formula & symmetry & system & theory & remark & result \\
\hline
La₅PtZn₄ & P4/mmm & - & GGA-PBEsol & - & average volume per atom 24.8 Å³ per atom \\
beta-RbCuC₂(110) slab & - & 6.3 Å thick layer & HSE06 hybrid DFT & - & CBM depth below vacuum 1.89 eV \\
CuPtBiS₃(001) slab & P2₁2₁2₁ & 6.2 Å thick layer & HSE06 hybrid DFT & - & ionization energy 5.52 eV \\
LaOsGe₃(100) slab & I4mm & 17.7 Å thick layer & r2SCAN meta-GGA & - & surface energy per unit area 1.23 J/m^2 \\
WC-type TaN & - & - & SG4 & - & electronic DOS in a window of about ±0.4 eV centered on the Fermi energy 0.060 states/eV per atom \\
Y2IrIn & P4/mmm & neutral In vacancy, 32-atom cell & r2SCAN meta-GGA & - & average nearest-neighbor outward relaxation at the defect site -0.022 Å; maximum host-atom displacement Δr_max 0.038 Å \\
Cu4Mg2SiGeSe3S5 & Cm & - & DFT-LDA & doubtful: it includes the strain energy of another functional's geometry & energy relative to the composition-weighted average of Cu₄Mg₂SiGeS₈ and Cu₄Mg₂SiGeSe₈ in their Amm2 forms 3.802 meV per atom \\
TiBi₄(001) slab & C2/c & 9.0 Å thick layer & r2SCAN meta-GGA & - & electronic DOS in a window of about ±0.2 eV centered on the Fermi energy 0.613 states/eV per atom \\
half-Heusler HfRhAs & - & - & PET-OMat-S+D3(BJ) (machine-learned potential) & - & B_0 165 GPa \\
USeO5 & P21/m & sheet, 2 layers & r2SCAN+D3(BJ) & doubtful & electron effective mass 8.90 m0 \\
Cu₂ZnGeTe₄ & I-4 & aluminum substituting for germanium (AlGe), 1 out of 5 & HSE06 hybrid DFT & doubtful: it includes the strain energy of another functional's geometry & substitution energy E_sub -0.97 eV \\
Hf2CSb & P63/mmc & (11-20) surface, 6.8 Å film & PET-OMat-S (machine-learned potential) & - & surface energy per unit area 1.73 J/m^2 \\